DFT results

| Crystal | Symmetry | Theory | Formation energy [eV/atom] |
|---|---|---|---|
| La2RuAu | P2/m | DFT (r2SCAN) | -0.52 |
| NaMgIrH₄ | No. 11 | DFT (r2SCAN) | -0.44 |
| Ba₂PaN₃ | No. 12 | DFT (r2SCAN) | -1.30 |
| Ba₂Mg₅Ag₃ | No. 72 | DFT (r2SCAN) | -0.13 |
| BaAu₄Bi₄ | No. 137 | r2SCAN+rVV10 | -0.26 |
| Rb₂AgPbF₆ | No. 87 | DFT (r2SCAN) | -2.37 |
| Sr₆Pd₃Pt | No. 11 | DFT (r2SCAN) | -0.54 |
| Ba₂Ag₂NpS₅ | No. 12 | r2SCAN+rVV10 | -1.65 |
| HfTiCo₂Ir₂Ga₂ | No. 115 | DFT (r2SCAN) | -0.71 |
| Ag₂NiTi₂S₆ | No. 162 | DFT (r2SCAN) | -0.91 |
| TaCoCuAl | No. 216 | DFT (r2SCAN) | -0.25 |
| SrY₂InO | No. 123 | DFT (r2SCAN) | -1.48 |